At the DFT-r2SCAN level, RbPdCrF6 (F-43m) shows a calculated Eg (direct) of 2.25 eV. At the r2SCAN+U level, Fe5SiO8 (R3m) shows a D_calc of 4.97 g/cc and an energy above the convex hull of competing phases of 34 meV atom⁻¹.